With HSE06, we obtain for Na2TaNbSe2S2 [No. 187] a calculated VBM–CBM gap of 0.73 eV.
Calculations on the (011) surface of Ni3AuN [Cmcm] (no spin) with r2SCAN yield a work function of 4.75 eV.
With r²SCAN+rVV10, we obtain for the (100) surface of CsZnAlTe3 [P2221] a VBM depth below vacuum (semi-local functional) of 4.49 eV and a χ (semilocal DFT) of 2.71 eV.
With r2SCAN, we obtain for Sr23SiO24 [No. 8] a shear modulus G of 44 GPa and a Young's modulus E of 112 GPa.
Calculations on LiSr2TcO6 [No. 87] with r2SCAN yield an ε∞ (r2SCAN) of 5.24.
Calculations on ZnRe2N4 [No. 194] with r2SCAN yield a mass per unit volume of 10.44 g cm⁻³.
Calculations on NaIn5Se4S4 [No. 216] with r²SCAN+rVV10 yield a calculated direct band gap of 0.18 eV.
With r2SCAN, we obtain for Ti20Ga7Sn8 [C2/m] (remark: the magnetic order is undecided) a largest atomic magnetic moment of 0.60 Bohr magnetons, a μ0M of 0.13 T, a magnitude of the spin polarization at the Fermi level of 9 % and an energy of the lowest non-ferromagnetic order relative to the ferromagnetic state of 3 meV per magnetic atom.
Calculations on Sc2Zr3HgB8Bi [No. 156] with r2SCAN yield a magnetic moment of 0.00 μB/atom.
Calculations on LiRh4In5 [C2/m] with r²SCAN+rVV10 yield a volume per atom of 16.4 Å³ per atom.
Calculations on AlTiN2 [No. 166] with r2SCAN yield a magnetic moment of 0.00 μB/atom.
Calculations on the (001) surface of LiC5 [Cmmm] with r2SCAN (remark: on (001), next to C and Li) yield an Ea(H2(g) dissociative adsorption, r2SCAN) of 0.46 eV, a H2 dissociation TS energy (r2SCAN) of 0.46 eV and a r2SCAN dissociative adsorption energy of H2 (adjacent fragments) of -0.85 eV.
Calculations on RbNaCaLu4O8 [No. 36] with r2SCAN yield a magnetic moment of 0.00 μB/atom.
Calculations on Ta15C13 [No. 166] with r2SCAN yield a heat of formation of -0.70 eV atom⁻¹.
Calculations on ScTe3 [No. 156] with r²SCAN+D4 yield a magnetic moment of 0.00 μB/atom.
Calculations on Mg4HgS5 [No. 82] with HSE06 yield a calculated direct band gap of 3.42 eV.
With r2SCAN, we obtain for Nb2Ni3Pd3 [No. 11] a magnetic moment of 0.00 μB/atom.
With r²SCAN+rVV10, we obtain for KSc24Te27 [No. 189] a magnetic moment of 0.00 μB/atom.
With r2SCAN, we obtain for hafnium diphosphide (HfP2) [No. 62] a bulk modulus B0 of 137 GPa.
With r2SCAN, we obtain for BaSrAlTaO6 [No. 216] a magnetic moment of 0.00 μB/atom.
With r²SCAN+rVV10, we obtain for MgCdTe2 [P-3m1] a bulk modulus B0 of 54 GPa.
Calculations on Tl3TaO4 [Pmn21] with HSE06 yield a calculated VBM–CBM gap of 2.96 eV.
Calculations on LiTm2PS2 [P-3m1] with r2SCAN yield a bulk modulus B0 of 63 GPa.
With r²SCAN+rVV10, we obtain for InNbO3 [No. 148] a heat of formation of -2.31 eV atom⁻¹.